Calculated properties

| Crystal | Symmetry | Method | Surface energy of the most stable facet and termination [J/m^2] | Work function Φ for the most stable facet and termination [eV] |
|---|---|---|---|---|
| Hf<sub>2</sub>CaN<sub>3</sub> | Immm, no. 71 | r2SCAN | 1.02 | 1.92 |